Calculated properties

1. Li$_2$TlGaTe$_4$ (space group I-4, tetragonal): r2SCAN meta-GGA calculated bandgap 1.24 eV
2. CsNaNb$_2$O$_6$ (space group Pm, monoclinic): r2SCAN meta-GGA density 4.713 g/cc, mean NN distance 2.043 Å, unit-cell edge length a 5.305 Å, cell parameter along the b axis 3.799 Å, lattice parameter c 7.652 Å, angle between the a and c axes of the conventional cell 90.00 °